Simulation summary

According to WC, WC-type zirconium monotelluride (under uniaxial strain of +2.4% in the [0001] direction) (remark: doubtful) has a DOS within ~0.2 eV of EF of 0.150 states/eV per atom.